Crystal, Space group, System, Theory, Result, experimental value
Li-Mg-Cd-Bi compound Li2MgCdBi2, P-4m2, -, MACE-MPA-0+D3(BJ) (machine-learned potential), wavenumber of the lowest-lying optical phonon at the Brillouin zone centre (negative if imaginary) 25.48 1/cm, -
Sc-Hf-Pd-Pt compound Sc2Hf2Pd9Pt3, Fmm2, -, PET-OMat-S (machine-learned potential), wavenumber of the lowest-lying optical phonon at the Brillouin zone centre (negative if imaginary) 80.64 1/cm, -
strontium copper oxide (SrCu2O4), I4_1/a, -, SevenNet-0 (machine-learned potential), wavenumber of the lowest-lying optical phonon at the Brillouin zone centre (negative if imaginary) 108.7 1/cm, -
molybdenum titanium chromium nitride (Mo2TiCrN4), Imma, -, SevenNet-l3i5 (machine-learned potential), wavenumber of the lowest-lying optical phonon at the Brillouin zone centre (negative if imaginary) -183.8 1/cm, -
CS14, R-3m, at a pressure of 1.5 GPa, HSE06+D3, wavenumber of the lowest-lying optical phonon at the Brillouin zone centre (negative if imaginary) 31.41 1/cm, -
C3H5N3O4, Cc, -, rVV10, wavenumber of the lowest-lying optical phonon at the Brillouin zone centre (negative if imaginary) 55.47 1/cm, -
Ta-Mn-Ag compound Ta3Mn2Ag, P4/mmm, -, PET-OMat-S (machine-learned potential), wavenumber of the lowest-lying optical phonon at the Brillouin zone centre (negative if imaginary) 66.40 1/cm, -
magnesium gold antimonide (MgAuSb), F-43m, under biaxial strain of -1% in the (001) plane, PET-OMAD-S (machine-learned potential), wavenumber of the lowest-lying optical phonon at the Brillouin zone centre (negative if imaginary) 122.4 1/cm, -
palladium tin selenide (PdSnSe4), P2_1/c, -, rVV10, wavenumber of the lowest-lying optical phonon at the Brillouin zone centre (negative if imaginary) 30.51 1/cm, -
Sr-Cd-Ga compound SrCd3Ga2, P6/mmm, -, PBEsol, wavenumber of the lowest-lying optical phonon at the Brillouin zone centre (negative if imaginary) 38.99 1/cm, -
ClPSe, P2_1/m, -, LDA, wavenumber of the lowest-lying optical phonon at the Brillouin zone centre (negative if imaginary) 64.96 1/cm; photon energy at which the absorption coefficient reaches 10 μm⁻¹ 1.630 eV; R(589 nm) 40.14 %; RI at 589 nm 4.174; 589 nm extinction coefficient 1.060; RI at 193 nm 1.168, -
Ir4MgZnTi2, I4/mmm, -, PET-MAD-S 1.6 (machine-learned potential), wavenumber of the lowest-lying optical phonon at the Brillouin zone centre (negative if imaginary) 88.26 1/cm, -
yttrium copper oxide (Y3CuO), P4/mbm, -, MACE-MPA-0 (machine-learned potential), wavenumber of the lowest-lying optical phonon at the Brillouin zone centre (negative if imaginary) 53.41 1/cm, -
Pt-Ag compound Pt7Ag, Fm-3m, -, GFN1-xTB (tight binding), wavenumber of the lowest-lying optical phonon at the Brillouin zone centre (negative if imaginary) 81.20 1/cm, -
RhRu6Pt, P-6m2, -, PBEsol, wavenumber of the lowest-lying optical phonon at the Brillouin zone centre (negative if imaginary) 119.7 1/cm, -
Co-Pd compound Co3Pd, Imm2, -, EAM (force field), wavenumber of the lowest-lying optical phonon at the Brillouin zone centre (negative if imaginary) 108.6 1/cm, -
NbPtGa, P-62m, -, PET-OMAD-S (machine-learned potential), wavenumber of the lowest-lying optical phonon at the Brillouin zone centre (negative if imaginary) 84.98 1/cm, -
W-Pd compound WPd4, I4/m, -, PBEsol, wavenumber of the lowest-lying optical phonon at the Brillouin zone centre (negative if imaginary) 128.7 1/cm, -
LaIr2AsSi, I4mm, -, HSE06, wavenumber of the lowest-lying optical phonon at the Brillouin zone centre (negative if imaginary) 97.97 1/cm, -
Ru-Ni compound Ru2Ni, Pnma, -, MACE-MPA-0 (machine-learned potential), wavenumber of the lowest-lying optical phonon at the Brillouin zone centre (negative if imaginary) 84.91 1/cm, -
aluminum zirconium tantalum nitride (Al2ZrTaN4), P2/m, -, SevenNet-0 (machine-learned potential), wavenumber of the lowest-lying optical phonon at the Brillouin zone centre (negative if imaginary) 125.1 1/cm, -
yttrium gallium lead germanide (Y3Ga2PbGe), Cm, -, HSE06, wavenumber of the lowest-lying optical phonon at the Brillouin zone centre (negative if imaginary) 40.56 1/cm, -
Pd-In-Sn compound Pd3In2Sn3, R-3m, -, LDA, wavenumber of the lowest-lying optical phonon at the Brillouin zone centre (negative if imaginary) -80.32 1/cm, -
Al2As5In4N, Pm, -, MACE-MPA-0 (machine-learned potential), wavenumber of the lowest-lying optical phonon at the Brillouin zone centre (negative if imaginary) 44.58 1/cm, -
iridium cadmium silicide (Ir4Cd3Si), I4/mmm, -, PET-MAD-S 1.6 (machine-learned potential), wavenumber of the lowest-lying optical phonon at the Brillouin zone centre (negative if imaginary) 41.49 1/cm, -
Pt-Ag-Zn compound Pt3AgZn2, P4/mmm, -, PET-OMAD-S (machine-learned potential), wavenumber of the lowest-lying optical phonon at the Brillouin zone centre (negative if imaginary) 58.94 1/cm, -
Ir-Co-Ni compound IrCo3Ni2, Amm2, -, SevenNet-0 (machine-learned potential), wavenumber of the lowest-lying optical phonon at the Brillouin zone centre (negative if imaginary) 83.94 1/cm, -
rutile MgF2, P42/mnm, "+3% biaxial strain in the (110) plane, other dimensions held", r2SCAN, wavenumber of the lowest-lying optical phonon at the Brillouin zone centre (negative if imaginary) 105.2 1/cm; mean high-frequency relative permittivity 1.940; polarization-averaged long-wavelength refractive index 1.393, "unstrained MgF2 (P42/mnm): refractive index = 1.34 (typical value); unstrained MgF2 (rutile, P42/mnm): electronic permittivity = 1.91"
barium calcium bismuth bromide (BaCaBiBr), R-3m, -, PBEsol, wavenumber of the lowest-lying optical phonon at the Brillouin zone centre (negative if imaginary) 38.40 1/cm; mean high-frequency relative permittivity 6.373; polarization-averaged long-wavelength refractive index 2.525, -
epsilon-iron monosilicide, -, at a pressure of 4 GPa, PBEsol, wavenumber of the lowest-lying optical phonon at the Brillouin zone centre (negative if imaginary) 216.4 1/cm, -
HgMg2Te3, Imm2, -, PET-OMAD-S (machine-learned potential), wavenumber of the lowest-lying optical phonon at the Brillouin zone centre (negative if imaginary) 19.74 1/cm, -
Mg-Y-Co compound Mg3Y2Co2, Cmmm, -, PET-OMat-S (machine-learned potential), wavenumber of the lowest-lying optical phonon at the Brillouin zone centre (negative if imaginary) 93.87 1/cm, -